Calculated properties

In2Ga3As2Bi3 in Imm2, no. 44, biaxially strained by +1.5% in the (001) plane, cell otherwise fixed; SevenNet-0 (machine-learned potential); E(ε) − E(0) 3.306 meV per atom; direction-averaged in-plane stress σ_ip (positive for tension) 1.079 GPa
TaNb2MoS8 in Pmm2; r2SCAN+D3(BJ); cell volume per atom 19.1 Å³/atom